Simulation summary

When V_Ba[0] (next to 2 Pt and 1 Rh) in Ba8RhPt3 (R-3m, #166) (24-atom cell, from the pure elements) is calculated with MACE-MPA-0 (machine-learned potential), the defect formation energy is 2.17 eV.